Q: What does hybrid DFT (HSE06) give for HfZr2Al (P4/mmm)?
A: The incompressibility is 105 GPa.

Task: estimate the SevenNet-l3i5 (machine-learned potential) result for intermetallic ScTiAg2 (Pmma, #51) (remark: doubtful: it relaxed to a cell whose proportions differ from the given one's by over 8%).
Answer: incompressibility 101 GPa

Task: estimate the MACE-MPA-0 (machine-learned potential) result for BaGa2PbO6 (barium gallium lead oxide) (R-3, #148).
Answer: incompressibility 90 GPa

Q: What does hybrid DFT (HSE06) give for TiTaV2Ge2 (titanium tantalum vanadium germanide) (P4mm, #99)?
A: The incompressibility is 191 GPa.

Task: estimate the hybrid DFT (HSE06) result for La2 N1 Sc2 Si2 (I4/mmm, #139).
Answer: incompressibility 87 GPa

Task: estimate the DFT (PBEsol) result for Cu4 K2 Li1 Na1 Se4 (C2/m, #12).
Answer: incompressibility 43 GPa

Q: What does DFT (PBEsol) give for C2 Ca1 La4 Sn2 Sr1 (I4/mmm, #139)?
A: The incompressibility is 59 GPa.

Task: estimate the PET-OMAD-S (machine-learned potential) result for MgAg2Te2 (magnesium silver telluride) (P-3m1, #164).
Answer: incompressibility 54 GPa

Task: estimate the DFT (PBEsol) result for intermetallic Ti4PtLi (P4/mmm, #123).
Answer: incompressibility 75 GPa

Q: What does DFT (PBEsol) give for NaLiGa2Se4 (I-4)?
A: The incompressibility is 34 GPa.

Task: estimate the hybrid DFT (HSE06) result for intermetallic ZrTiCu4In2 (P4/mmm, #123).
Answer: incompressibility 124 GPa

Q: What does PET-OMat-S (machine-learned potential) give for intermetallic Mg2NiAu4 (I4/mmm, #139)?
A: The incompressibility is 101 GPa.

Q: What does SevenNet-l3i5 (machine-learned potential) give for Sr3YO (strontium yttrium oxide) (Pm-3m, #221)?
A: The incompressibility is 30 GPa.

Q: What does DFT (PBEsol) give for CaHg3F8 (calcium mercury fluoride) (Pm-3m, #221)?
A: The incompressibility is 97 GPa.

Task: estimate the SevenNet-l3i5 (machine-learned potential) result for Mg1 O4 S4 Zn7 (Cm, #8).
Answer: incompressibility 87 GPa

Task: estimate the hybrid DFT (HSE06) result for Se1 Te2 Zr3 (R32, #155).
Answer: incompressibility 112 GPa

Q: What does PET-OMat-S (machine-learned potential) give for HfNb2TaC4 (hafnium niobium tantalum carbide) (P2/m, #10)?
A: The incompressibility is 277 GPa.

Q: What does DFT (PBEsol) give for intermetallic Hf3Rh2Pt (P4/mmm, #123)?
A: The incompressibility is 192 GPa.

Task: estimate the DFT (LDA) result for ScSbSe (P4/nmm).
Answer: incompressibility 67 GPa

Q: What does DFT (PBEsol) give for AlInNb2O8 (aluminum indium niobium oxide) (P2, #3)?
A: The incompressibility is 196 GPa.

Q: What does PET-OMAD-S (machine-learned potential) give for Mg4 S3 Te1 (R3m, #160)?
A: The incompressibility is 47 GPa.

Q: What does DFT (PBEsol) give for intermetallic TaCr7 (I4/mmm, #139)?
A: The incompressibility is 265 GPa.

Q: What does DFT (PBEsol) give for ZrIrPdAl (F-43m)?
A: The incompressibility is 194 GPa.

Q: What does PET-OMAD-S (machine-learned potential) give for PbSn2Te3 (P-3m1)?
A: The incompressibility is 43 GPa.

Task: estimate the DFT (PBEsol) result for intermetallic Ag4Al (Immm, #71).
Answer: incompressibility 118 GPa

Q: What does MACE-MPA-0 (machine-learned potential) give for intermetallic PtAgCu3 (R3m, #160)?
A: The incompressibility is 145 GPa.

Q: What does PET-OMAD-S (machine-learned potential) give for BeMg2CdTe4 (beryllium magnesium cadmium telluride) (Cm, #8)?
A: The incompressibility is 40 GPa.

Q: What does PET-OMAD-S+D3(BJ) (machine-learned potential) give for Ga4TeSe3 (Pm)?
A: The incompressibility is 36 GPa.

Q: What does SevenNet-0 (machine-learned potential) give for ZrTiFe4 (F-43m)?
A: The incompressibility is 159 GPa.

Q: What does PET-OMAD-S (machine-learned potential) give for PdBaAs (P-6m2) (on the lattice of LiBaAs)?
A: The incompressibility is 47 GPa.

Q: What does AM05 give for La3Ge (lanthanum germanide) (Pm-3m, #221)?
A: The incompressibility is 50 GPa.

Task: estimate the PET-OMAD-S (machine-learned potential) result for Sn3C5 (P-43m).
Answer: incompressibility 175 GPa